[r2SCAN] Nb6AuTe (Cmcm): density = 9.25 g/cm³, cohesive energy = 5.65 eV/atom, states at Fermi level = 0.834 per eV per atom
[G0W0 from r²SCAN, before the exciton] Zr3Sn7O20 (P2/m): calculated band gap by G0W0, before the exciton = 3.78 eV
[r2SCAN] La4Pd6O19 (I23): shear modulus = 69 GPa, Young's modulus = 177 GPa
[r²SCAN+rVV10] Nd11As12Se11 (C2/m) (remark: 4f levels left out): calculated band gap = 0.00 eV
[r2SCAN] NaGdPd14S16 (C2) (remark: the magnetic order is undecided): magnetic moment = 0.22 μB per atom
[HSE06] H8Si9C4O15F6 (P1): calculated least direct gap = 5.48 eV
[r2SCAN] Mn4SiP3 (Pm): volume = 12.6 Å³ per atom
[r2SCAN] Ti6RhGa (Pmna) (remark: the magnetic order is undecided): largest atomic moment = 0.33 μB, magnetisation = 0.06 T, size of the spin polarisation at Fermi level = 4 %, lead of parallel spins over the best other order = 0.0 meV per magnetic atom
[r²SCAN+D4] HAs3O8 (P1): bulk modulus = 31 GPa
[r2SCAN] L12 Pt3Cd, (110)-oriented surface: surface energy = 1.50 J/m²
[HSE06] HgSi2O4 (P3m1): magnetic moment = 0.00 μB per atom
[r2SCAN] molybdenum(VI) oxide (R3c): shear modulus = 25 GPa, Young's modulus = 61 GPa
[r2SCAN] Mg3Pd13Si2 (P4/mmm): bulk modulus = 151 GPa
[r2SCAN] PbIn15Se8S16 (Pm), (110)-oriented surface (remark: may be polar): surface energy = 0.36 J/m²
[r2SCAN] NaLi3O2 (P4/nmm): volume = 8.9 Å³ per atom
[r²SCAN+D4] uranyl selenate (P21/c): shear modulus = 23 GPa, Young's modulus = 54 GPa